Calculated properties

Ir(111), with a quarter layer of O in fcc hollows (2×2), Si atom (bonded to 4 C) of intact adsorbed SiMe4, coverage 0.98 per nm²
functional: r2SCAN ΔSCF on r2SCAN+rVV10 geometries
remark: not checked against measurements
core-level Si 2p3/2 binding-energy shift (relative to Si bonded to 4 C in gaseous SiMe4, after adding the adsorbate-free surface's work function): -0.38 eV
initial-state part of the Si 2p3/2 shift (relative to Si bonded to 4 C in gaseous SiMe4, after adding the adsorbate-free surface's work function): 1.22 eV
final-state (screening) part of the Si 2p3/2 shift (relative to Si bonded to 4 C in gaseous SiMe4, after adding the adsorbate-free surface's work function): -1.60 eV

clean germanium (001) surface with a 2×1 reconstruction, reaction H2O(g) → OH* + H* (dissociative adsorption) at neighbouring atoms of two dimers in one row (bare Ge and bare Ge), surface supercell of 2.56 nm²
functional: transition-state theory on HSE06-D3(BJ)//r2SCAN+rVV10
remark: r2SCAN+rVV10 missed its lab check on barriers
log10 of the rate of crossing the barrier in s⁻¹ (from the gas at 1 Torr, per free site, 300 °C): -0.9
log10 of the rate of crossing the barrier in s⁻¹ (from the gas at 1 Torr, per free site, 400 °C): -0.5
log10 of the rate of crossing the barrier in s⁻¹ (from the gas at 1 Torr, per free site, 500 °C): -0.2
log10 of the rate constant of crossing the barrier in s⁻¹ (from the adsorbed state, 300 °C): 4.7
log10 of the rate constant of crossing the barrier in s⁻¹ (from the adsorbed state, 400 °C): 5.7
log10 of the rate constant of crossing the barrier in s⁻¹ (from the adsorbed state, 500 °C): 6.5

α-alumina, substitutional calcium impurity at the aluminum site complexed with a substitutional carbon impurity at the aluminum site, charge -2, C1 symmetry, local vibrational mode: the highest of 2, mainly a stretch of O-C
functional: r2SCAN
share of the mode's kinetic energy (on the defect's C): 0.59
share of the mode's kinetic energy (on an O 1.31 Å from the defect's C): 0.36
angle of the motion from the c axis (for the defect's C): 50 degrees

CH₃CH(CH₂)CH₃ overlayer on the Al-terminated (110) face of γ-TiAl, A = 1.37 nm²
functional: rev-vdW-DF2
remark: the surface itself rearranges; at best metastable in rev-vdW-DF2
work function (5.8 per nm²): 4.22 eV
mean Bader charge per adsorbate (5.8 per nm²): -0.70 e

gaseous BMe3(NCMe), name: (acetonitrile)trimethylboron
functional: ωB97X-D3(BJ)
B-C distance (center to ligand): 1.620 Å
B-N distance: 1.666 Å
C-B-C angle: 114 degrees
C-B-N angle: 104 degrees

180° ferroelectric domain wall lying in the (213̄0) plane of wurtzite GaN, IDB* model, kink interval 2½ cells, step mechanism: kink motion, biaxial strain (in the plane perpendicular to the polarization axis): +2%
functional: HSE06 on r2SCAN+rVV10 geometries
remark: not checked against measurements
wall energy: 313.6 mJ/m²
barrier for the whole wall to move one step: 180.6 mJ/m²

hydroxylated (1̄11) surface of monoclinic ZrO₂, with 4.5 bridging OH groups per nm², dimethylbis(methylcyclopentadienyl)hafnium adsorbed, supercell area of 1.33 nm²
functional: r2SCAN+rVV10
shortest distance from the molecule's C to the surface's Zr: 2.80 Å
net Bader charge of the adsorbed molecule: 0.01 e

amorphous In-Ga oxide (In:Ga = 1:5), Ga atom (bonded to 4 O at 1.85 to 1.88 Å), defect-free, quenched sample 2
functional: r2SCAN
remark: such values missed their lab check; a learned potential made the glass
quadrupole coupling C_Q of ⁷¹Ga: 12.9 MHz
field-gradient asymmetry η: 0.21

Pd2 cluster adsorbed on graphene, lowest-energy structure found, unreacted with the surface
functional: r2SCAN+rVV10
remark: this method missed its lab check
binding energy per atom against isolated adatoms (positive if bound): 0.30 eV
energy to detach one atom as an isolated adatom: 0.60 eV
binding energy per atom against free atoms (positive if bound): 1.82 eV

SrRuO₃/t-PbTiO₃ (P4mm)/SrRuO₃ (001) junction with SrO-terminated electrodes at zero bias (short circuit), 25 cation planes thick, ending in TiO2, cubic perovskite SrRuO3 strained to fit the film, abrupt single-domain model, planes counted from the interface that the polarization points away from
functional: r2SCAN+rVV10
remark: not checked against measurements
density of states at the Fermi level in cation plane 13: 2.9e-08 per eV per cation
density of states at the Fermi level in cation plane 14: 3.3e-07 per eV per cation
density of states at the Fermi level in cation plane 15: 2.6e-07 per eV per cation
density of states at the Fermi level in cation plane 16: 3e-06 per eV per cation
density of states at the Fermi level in cation plane 17: 3.5e-06 per eV per cation
density of states at the Fermi level in cation plane 18: 2.6e-05 per eV per cation

the gas-phase dissociative ionization e⁻ + ZrMeF2 → ZrMeF⁺ + F + 2 e⁻
functional: PBE0-D3(BJ)//ωB97X-D3(BJ)
remark: not checked against measurements
thermochemical threshold energy at 0 K: 13.45 eV

amorphous InGaZnO4 (cooled at 270 K/ps), H atom (of a hydroxyl; nearest O at 0.967 and 2.42 Å; its O has Zn at 1.95 Å (which has 4 O), Zn at 2.24 Å (5 O), In at 2.25 Å (6 O)) at interstitial H (charge -1; as a hydroxyl; nearest metals Zn at 2.4 Å, Zn at 2.4 Å, In at 2.5 Å, Ga at 2.6 Å and In at 2.6 Å)
functional: r2SCAN
remark: such values missed their lab check, which had only other elements; a learned potential made the glass; metals trap two of the electrons, and in HSE06 such forms are almost never as stable as charge +1
quadrupole coupling C_Q of ²H: 0.294 MHz
field-gradient asymmetry η: 0.02

amorphous Si3N4 with 4.3 NH2 and 4.3 NH per nm², reaction Mo(CO)6 → Mo(CO)5* + CO at a full inhibitor layer of HCOOH (bound by HCOOH + NH2* → CHO2* + NH3; 4.3 per nm²), less one molecule per cell,, 1.16 nm² cell, gas at 10 Pa
functional: transition-state theory on HSE06-D3(BJ)//r2SCAN+rVV10
remark: not checked against measurements; its edge-sharing tetrahedra may be unusually reactive; one patch of a glass that a learned potential made; the slab has a lower form; with estimated vibrations
log10 of the net rate per site in s⁻¹, ignoring competing reactions (150 °C): -8.1
log10 of the net rate per site in s⁻¹, ignoring competing reactions (250 °C): -6.5
log10 of the net rate per site in s⁻¹, ignoring competing reactions (350 °C): -5.4

amorphous indium gallium zinc oxide with an atomic ratio of In:Ga:Zn = 1:2:1, Ga atom (neighbours O at 1.82, 1.88 and 1.92 Å; nearest metal Zn at 3.17 Å; 1.9 Å from the defect) with the most spin in its sphere at an O vacancy (charge +1; the missing O was bonded to 1 In, 1 Ga and 1 Zn; nearest metals Ga at 1.9 Å, Zn at 2.3 Å, In at 2.5 Å, Ga at 3.2 Å and Zn at 3.2 Å)
functional: LAK on r2SCAN geometries
remark: not checked against measurements; a learned potential made the glass; the isotropic part lacks core polarization; this form is never the stable one in HSE06
isotropic ⁶⁹Ga hyperfine coupling: 2091 MHz
principal ⁶⁹Ga hyperfine value (smallest in size): 2031 MHz
principal ⁶⁹Ga hyperfine value (middle in size): 2031 MHz
principal ⁶⁹Ga hyperfine value (largest in size): 2210 MHz

In₂O₃ in the Ia-3 structure with 3.12% substitution of In by Ta (9.5×10²⁰ cm⁻³), periodic neutral impurity centers of point group 2, first coordination shell of 6 O, pristine r2SCAN lattice vectors, non-SOC calculation
functional: TASK on r2SCAN geometries
remark: the same calculation in HSE06 missed its lab check; another form is close in energy, and other methods may prefer it
rise of the absorption edge (undoped host with as many electrons in rigid bands): 1.623 eV
optical effective mass (undoped host with as many electrons in rigid bands): 0.461 m_e
unscreened plasma energy (undoped host with as many electrons in rigid bands): 2.39 eV

gas-phase ligand-exchange reaction NbF₅ + Si₂H₆ → NbHF₄ + SiH₃SiH₂F
functional: transition-state theory with Eckart tunneling on CCSD(T)//ωB97X-D3(BJ)
remark: not checked against measurements; its basis overbinds saddles with such heavy atoms, so the barrier is probably too low
log10 of the rate constant in cm³ molecule⁻¹ s⁻¹ (100 °C, high-pressure limit): -24.4
log10 of the rate constant in cm³ molecule⁻¹ s⁻¹ (200 °C, high-pressure limit): -22.2
log10 of the rate constant in cm³ molecule⁻¹ s⁻¹ (300 °C, high-pressure limit): -20.8
log10 of the rate constant in cm³ molecule⁻¹ s⁻¹ (400 °C, high-pressure limit): -19.7

cyclo-[C(C(CH₂)(CH₃))CHCHC(CH₃)(O)CHCH] on Ru(101̄1)
functional: r2SCAN+rVV10//rev-vdW-DF2
remark: the same calculation in rev-vdW-DF2 missed its lab check
formation energy (against CH4(g), H2O(g) and H2(g)): 7.30 eV

bare r-SnO₂(110) (rutile phase), surface O atom (bonded to 3 Sn, and to Mo of the adsorbate; 1.5 Å below the adsorbate-free surface's top heavy atom) beside the adsorbed product of the step MoO2Cl2 → MoO2Cl* + Cl*, coverage 0.78 × 10¹⁴ cm⁻²
functional: r2SCAN on r2SCAN+rVV10 geometries
remark: the product may have lower forms
Bader charge of O (ground state): -1.31 e
Bader charge of O (with the core hole, counting its charge): -0.82 e

reaction 3 Rh(CH2CHCH2)3(g) + 4 SiH3N(CH3)2(g) → Rh3Si4(s) + 9 CH3CHCH2(g) + 4 CH3NCH2(g) + 7/2 H2(g)
functional: CCSD(T) with measured sublimation enthalpies and rev-vdW-DF2's formation energy of the solid
reaction enthalpy at 298 K: -6.40 eV

aqueous species B(HO₂)(OH)₃⁻, tetrahedral, singlet, ligand bound by 1 O, protonated at O; ligand, in any protonation state: peroxide
functional: ωB97M-V/SMD//B3LYP-D4 with 12 explicit outer waters
total intrinsic atomic orbital charge on the outer waters: -0.22 e

gaseous LaCp⁻, doublet, anion of: (cyclopentadienyl)lanthanum
functional: ωB97X-D3(BJ)
zero-point energy: 2.237 eV

ring-opening step cyclo[CCCCHCHCH]* -> CCHCHCHCC* on the Mo(321) surface
functional: r2SCAN+rVV10//rev-vdW-DF2
remark: the same calculation in rev-vdW-DF2 missed its lab check; the barrier may be too low, as DFT didn't follow the whole path
activation barrier from the adsorbed reactant: 0.52 eV

polar orthorhombic (Pca21) HfO2 with Lu on 3.12% of the cation sites and Nb on 3.12% of the cation sites, stress-free, one quasi-random Hf30LuNbO64 cell, uniform polarization reversal with oxygen crossing the cation planes, through Pbcm
functional: r2SCAN
remark: not checked against measurements
switching barrier: 177.5 meV per formula unit
energy of the reversed state relative to the start, with the dopants left in place: 0.4 meV per formula unit
spontaneous polarization (half the charge switched along c): 69.3 μC/cm²

an extra Zn atom in phosphosilicate glass with one P to eight Si, charge 0, mean over cells
functional: HSE06 on r2SCAN geometries
remark: not checked against measurements; the glass is a bond-switching model; an electronic state is unsure
barrier to migrate 10 Å from its lowest site: 2.13 eV